Sr2CuO2(CO3) (space group I4/m)
functional: r2SCAN
energy separation to the next valence band of the same spin: 0.00 eV

CrO3V (space group P1, no. 1)
functional: r²SCAN+U
energy separation to the next valence band of the same spin: 0.04 eV

Tl2Np3SnS8 (space group R3m)
functional: r²SCAN+rVV10
energy separation to the next valence band of the same spin: 0.20 eV

O19Re4Sr7 (space group C2/m, no. 12)
functional: r2SCAN
energy separation to the next valence band of the same spin: 0.01 eV

Cs2CuF6Na (space group Fm-3m, no. 225)
functional: r2SCAN
energy separation to the next valence band of the same spin: 0.00 eV

Cm2(CN2)3 (space group C2/m, no. 12)
functional: r2SCAN
energy separation to the next valence band of the same spin: 0.10 eV

CCuNa3O7P (space group P21/m, no. 11)
functional: r2SCAN
energy separation to the next valence band of the same spin: 0.03 eV

Li4O6ReZn (space group C2, no. 5)
functional: r2SCAN
energy separation to the next valence band of the same spin: 1.82 eV

CrNb2O6 (space group C2/m)
functional: r²SCAN+U
energy separation to the next valence band of the same spin: 0.86 eV

RbNaCe2S4 (space group Imma)
functional: r²SCAN+rVV10
energy separation to the next valence band of the same spin: 0.00 eV
ΔE to VB top of opposite spin: 2.20 eV

CaMnO2 (space group R-3m, no. 166)
functional: r²SCAN+U
energy separation to the next valence band of the same spin: 0.00 eV

CoLiMnO4 (space group Imma, no. 74)
functional: r²SCAN+U
energy separation to the next valence band of the same spin: 0.06 eV